Calculated properties

Q: What does PET-MAD-S 1.6+D3(BJ) (machine-learned potential) give for W4S3Se5 [P3m1] (+1% (0001) biaxial strain)?
A: The E(ε) − E(0) is 3.270 meV/atom and the average in-plane normal stress (+ tensile, − compressive) is 2.596 GPa.